Calculated properties

Formula & Space group & Case & Theory & Remark & Result \\
\hline
Si(100)-(2×1):H with one H per dimer atom & - & etch step (*Si)2(*SiH)SiH + CF3(g) → (*Si)2(*SiH)Si• + CHF3(g) (CF3• taking H), 1.18 nm² supercell & r2SCAN+rVV10 & its k-points omit Γ, so the gap may be too wide & highest occupied level of the slab (before the step, relative to vacuum) -5.25 eV; lowest unoccupied level of the slab (before the step, relative to vacuum) -3.56 eV; highest occupied level of the slab (after the step, with any gaseous product gone, relative to vacuum) -5.11 eV \\
SiBr$_{2}$Cl$_{2}$* → SiBrCl$_{2}$* + Br* on the Mo/Si-terminated (110) surface of tetragonal MoSi$_{2}$ & - & - & RPBE//rev-vdW-DF2 & the saddle has no imaginary mode on a rigid slab; the barrier may be too low, as DFT didn't follow the whole path & activation barrier from the adsorbed reactant 0.24 eV; energy of the transition state relative to the gas-phase reactant -0.52 eV \\
amorphous In-Ga-Zn oxide (In:Ga:Zn = 1:4:1) & - & H atom (neighbours Ga at 1.58 Å (which has 3 O), In at 2.41 Å (5 O); nearest O at 2.76 and 2.78 Å) at an O vacancy holding one H (charge +1; as H on metal; the missing O was bonded to 1 In, 2 Ga and 1 Zn; nearest metals Ga at 1.8 Å, In at 2.3 Å, Ga at 2.8 Å, Zn at 2.9 Å and Zn at 3.2 Å) & r2SCAN meta-GGA & such values missed their lab check, which had only other elements; a learned potential made the glass & quadrupole coupling C_Q of ²H 0.068 MHz; field-gradient asymmetry η 0.16 \\
Al$_{2}$O$_{3}$-on-GaN heterostructure with (0001) substrate orientation & - & Ga atom (bonded to 1 H at 1.82 Å and 4 N at 1.98 to 2.06 Å; bonded to the added H; 3.4 Å into the GaN from the interface at the Ga face (0001) of GaN) at interstitial H (charge -1; 2.7 Å into the GaN from the interface at the Ga face (0001) of GaN) in a stack & PBEsol ΔSCF on HSE06 geometries & atoms' shifts narrowly missed their lab check; one small model of the interface; the glass has partly ordered & core-level Ga 2p binding-energy shift (relative to the same atom without the defect) -0.69 eV; initial-state part of the Ga 2p shift (relative to the same atom without the defect) -0.65 eV; final-state (screening) part of the Ga 2p shift (relative to the same atom without the defect) -0.04 eV \\
Ru(0001) with 0.25 ML of O in hcp hollows, (2×2) & - & band of the skeletal bend at CH bonded to two C and Ru (mixed with the antisymmetric Ru-C stretch of CH bonded to two C and Ru; 3 modes per cell) at the reacting site after the step RuCp2 → C10H9Ru* + H* (RuCp2 dissociates at a C-H bond of a ring), 1.0 nm² supercell & r2SCAN+rVV10 & not checked against measurements; the product may have lower forms & infrared intensity (per cell, field normal to the surface) 0.3 km/mol \\
Ir(111) (clean surface) & - & surface Ir atom (bonded to 9 Ir, and to N of the adsorbate; 0.1 Å above the adsorbate-free surface's top heavy atom; one of 2 alike) beside the adsorbed product of the step NH2* → NH* + H* (earlier: NH2 is adsorbed alone), adsorbed at an areal density of 0.98/nm² & RPBE ΔSCF on r2SCAN+rVV10 geometries & the product may have lower forms & core-level Ir 4f7/2 binding energy (from the Fermi level, calibrated to one measured line) 60.62 eV; core-level Ir 4f7/2 binding-energy shift (relative to the substrate's own line) -0.19 eV \\
CHCC(ads) → CH(ads) + C2(ads) on mixed-terminated (Si/Ti) Ti$_{5}$Si$_{3}$(0001) & - & - & harmonic transition-state theory on r2SCAN+rVV10//rev-vdW-DF2 & the same calculation in rev-vdW-DF2 missed its lab check on barriers; run without spin, with rev-vdW-DF2's change with spin added; the program warned about an electronic state; an adsorbed atom has sunk below the surface & log10 of the backward rate constant in s⁻¹ (300 °C, per site at unit coverages) -15.6 \\
homogeneous gas reaction in which WH$_{2}$(O)F$_{2}$ and BH$_{3}$ swap ligands to yield WH$_{3}$(O)F and BH$_{2}$F & - & - & transition-state theory with Eckart tunneling on r2SCAN-D4//ωB97X-D3(BJ) & not checked against measurements; in ωB97M-V at 300 °C it's limited by collisions, so only an upper bound; overstated, as the saddle lies below the reactants & log10 of the rate constant in cm³ molecule⁻¹ s⁻¹ (100 °C, high-pressure limit) -9.2; log10 of the rate constant in cm³ molecule⁻¹ s⁻¹ (200 °C, high-pressure limit) -9.2; log10 of the rate constant in cm³ molecule⁻¹ s⁻¹ (300 °C, high-pressure limit) -9.1; log10 of the rate constant in cm³ molecule⁻¹ s⁻¹ (400 °C, high-pressure limit) -9.1 \\
reaction Co(tmeda)* + O* → Co(CH3N(CH3)CH2CHN(CH3)CH3)* + OH* on Co(0001) & - & tmeda: tetramethylethylenediamine & harmonic transition-state theory on r2SCAN+rVV10//rev-vdW-DF2 & the same calculation in rev-vdW-DF2 missed its lab check on barriers & log10 of the forward rate constant in s⁻¹ (200 °C, per site at unit coverages) -4.3; log10 of the forward rate constant in s⁻¹ (300 °C, per site at unit coverages) -1.3; log10 of the forward rate constant in s⁻¹ (400 °C, per site at unit coverages) 0.8; log10 of the backward rate constant in s⁻¹ (300 °C, per site at unit coverages) 4.3 \\
product complex of the gas-phase ligand exchange Sb(N(CH3)2)3 + Al(CH3)3 → Sb(N(CH3)2)2(CH3) + Al(N(CH3)2)(CH3)2 & - & 2S+1 = 1 & ωB97M-V//ωB97X-D3(BJ) & not checked against measurements & enthalpy at 298 K relative to the separated reactants -197.1 kJ/mol \\
α-cristobalite SiO2(101) with 4.9 NH2 per nm² & - & etch step (*O)SiF3 + H2O(g) → *OH + SiF3(OH)(g) (H2O breaking the last Si-O back bond; once the site has reacted with 2 HF), 1.63 nm² cell & HSE06-D3(BJ)//r2SCAN+rVV10 & not checked against measurements; a better way to the gas may need less; the surface is metastable, as it has a lower form & desorption energy of the gaseous product 0.82 eV \\
Ta$_{2}$C & P$\bar{3}$m1, trigonal & vacancy-assisted Pt migration, substitutional on the Ta site, paired with V_Ta & r2SCAN meta-GGA & this method missed its lab check & activation energy of diffusion at a fixed vacancy concentration 2.07 eV \\